Computed values

Within r2SCAN, zinc blende AlN co-doped with 8.33% Zn and 4.17% Ta on the cation sites (zero stress, one Al42Zn4Ta2N48 special quasirandom structure (SQS)) (remark: not checked against measurements) is found to have a ΔE relative to wurtzite of 82.3 meV per formula unit.
layered hexagonal (held flat) Al0.75Sc0.25N with O on 12.5% of the anion sites and compensating vacancies on 4.17% of the cation sites (stress-free, one quasi-random Al34Sc12N42O6 cell) was studied in HSE06 on r2SCAN+rVV10 geometries (remark: not checked against measurements), where its ΔE relative to wurtzite equals 114.3 meV per formula unit.
rs-AlN doped with 2.08 cation% Zn and 2.08 anion% O (zero stress, one Al47ZnN47O special quasirandom structure (SQS)) was studied in HSE06 on r2SCAN+rVV10 geometries (remark: the same calculation in r2SCAN+rVV10 missed its lab check), where its ΔE relative to wurtzite equals 301.4 meV per formula unit.
Within r2SCAN+rVV10, layered hexagonal (held flat) Al0.67Sc0.33N with Zn on 4.17% of the cation sites and Ti on 4.17% of the cation sites (stress-free, one quasi-random Al28Sc16Ti2Zn2N48 cell) (remark: not checked against measurements) is found to have a ΔE relative to wurtzite of 51.4 meV per formula unit.
Within r2SCAN+rVV10, layered hexagonal (held flat) GaN with O on 12.5% of the anion sites and compensating vacancies on 4.17% of the cation sites (stress-free, Ga46N42O6 cell) (remark: not checked against measurements) is found to have a ΔE relative to wurtzite of 429.3 meV per formula unit.
Within r2SCAN+rVV10, zinc blende Al0.83Sc0.17N with Lu on 8.33% of the cation sites (stress-free, one quasi-random Al36Sc8Lu4N48 cell) (remark: not checked against measurements) is found to have a ΔE relative to wurtzite of 91.4 meV per formula unit.
B1-phase AlN with Mg occupying 25% and Zr occupying 25% of cation sites (zero stress, one Al24Mg12Zr12N48 special quasirandom structure (SQS)) was studied in r2SCAN (remark: the same calculation in r2SCAN+rVV10 missed its lab check), where its ΔE relative to wurtzite equals 91.1 meV per formula unit.
Within HSE06 on r2SCAN+rVV10 geometries, zirconium-doped, cation-deficient AlN, hexagonal BN-like polymorph with planarity enforced, 12.5% dopant and 4.17% compensating vacancies on cation sites (zero stress, one Al40Zr6N48 special quasirandom structure (SQS)) (remark: not checked against measurements) is found to have a ΔE relative to wurtzite of 142.4 meV per formula unit.
Within PBEsol, cubic rocksalt (B1) GaN doped with hafnium on 6.25% of the cation sites, charge-balanced by vacancies on 2.08% of the cation sites (zero stress, one Ga44Hf3N48 special quasirandom structure (SQS)) (remark: the same calculation in r2SCAN+rVV10 missed its lab check) is found to have a ΔE relative to wurtzite of 687.7 meV per formula unit.
Gd-doped layered hexagonal Al0.75Sc0.25N (16.7% of cation sites, layers held flat) (zero stress, one Al28Sc12Gd8N48 special quasirandom structure (SQS)) was studied in LDA (remark: not checked against measurements), where its ΔE relative to wurtzite equals 98.9 meV per formula unit.
vacancy-compensated layered hexagonal GaN (buckling fixed at zero, 12.5 cation% Mg, 4.17% of N sites vacant) (zero stress, one Ga42Mg6N46 special quasirandom structure (SQS)) was studied in LDA (remark: not checked against measurements), where its ΔE relative to wurtzite equals 352.8 meV per formula unit.
Within LDA, AlN:Mg,Hf (25 and 25 cat%, respectively), layered hexagonal structure with the layers fixed flat (zero stress, one Al24Mg12Hf12N48 special quasirandom structure (SQS)) (remark: not checked against measurements) is found to have a ΔE relative to wurtzite of -2.5 meV per formula unit.